AlNbO4 [Cmcm] was studied in QSGW, where its theoretical band gap equals 6.93 eV.
CoNi2Ag3Pt6 [Pm] was studied in r2SCAN meta-GGA (remark: doubtful), where its volume equals 14.9 Å³/atom.